Simulation summary

HSE predicts that a neutral H interstitial (H_i) in tetragonal Ti-Co-Ni-Al compound TiCoNi2Al4 (P4/mmm, tetragonal) (32-atom cell, from the pure elements) (remark: doubtful: it includes the strain energy of another functional's geometry) has a formation energy of 0.11 eV.

DFT-LDA gives a neutral Zn vacancy (V_Zn) (site 1 of 2) in monoclinic Mg3Cd2Zn2O7 (magnesium cadmium zinc oxide) (Cm, monoclinic) (42-atom cell, from the pure elements) (remark: doubtful: it includes the strain energy of another functional's geometry) a formation energy of 6.74 eV.

SevenNet-l3i5 (machine-learned potential) predicts that a neutral O vacancy (V_O) (next to 1 Cu and 3 Ga) in trigonal Cu2InGaO4 (copper indium gallium oxide) (P-3m1, trigonal) (32-atom cell, from the pure elements) has a formation energy of 4.28 eV.

r2SCAN+SOC gives a neutral Te vacancy (V_Te) (next to 1 Cd and 3 Zn) in monoclinic Cd3Zn3S4Te2 (Cm, monoclinic) (36-atom cell, from the pure elements) (remark: doubtful: it includes the strain energy of another functional's geometry) a formation energy of 2.26 eV.

rev-vdW-DF2 predicts that a neutral Te-on-Sn antisite in SnTe2 (P-3m1) (27-atom cell, Te-rich) (remark: doubtful: the cell, or its vacuum, may be too small for this result) has a formation energy of 0.06 eV.

r²SCAN predicts that a neutral Zr vacancy in Zr3Co2Cu3 (P31m) (24-atom cell, from the pure elements) has a formation energy of 3.56 eV.

PET-MAD-S 1.6 (machine-learned potential) gives a neutral C-on-Si antisite (C_Si) in tetragonal TaSiC2 (P-4m2, tetragonal) (32-atom cell, from the pure elements) a formation energy of 4.74 eV.

HSE gives a neutral Ag vacancy (V_Ag) (14-fold site) in rhombohedral Mg4Ag3Ge (magnesium silver germanide) (R-3m, rhombohedral) (32-atom cell, from the pure elements) (remark: doubtful: it includes the strain energy of another functional's geometry) a formation energy of 0.41 eV.